1. Ca$_3$Mg$_6$SbP$_2$As$_3$ (space group P31m, no. 157): r2SCAN orientationally averaged effective hole mass (harmonic average) 0.320 m_e, CaMg$_2$PAs–CaMg$_2$SbAs mixing energy (P3m1 endmembers as reference) 5.315 meV/atom
2. HgHI (space group P1): PBEsol+D3 (remark: doubtful) orientationally averaged effective hole mass (harmonic average) 3.476 m_e
3. ordered Ba$_{0.5}$Sr$_{0.5}$Bi$_2$O$_6$ (space group C2/m, no. 12): r2SCAN+rVV10 (remark: doubtful) orientationally averaged effective hole mass (harmonic average) 4.107 m_e
4. Th$_2$NAsO (space group P2/m, no. 10): PBEsol orientationally averaged effective hole mass (harmonic average) 0.770 m_e, modulus of rigidity (Hill average) 73.50 GPa, Young's modulus (Voigt–Reuss–Hill average) 187.3 GPa, VRH Poisson's ratio 0.274, v$_L$ (polycrystal) 4.923 km/s, aggregate shear-wave velocity V$_S$ 2.745 km/s